Simulation summary

- S-adsorbed Mo(110) (θ = 14.3 S/nm², initially adsorbate-free surface), reaction H2S(g) → S(surface) + H2(g), cell area 0.84 nm²: r2SCAN+rVV10 (remark: this method missed its lab check; a rebuilt layer, which a real surface needn't reach) avg. reaction energy, zero to current coverage -1.85 eV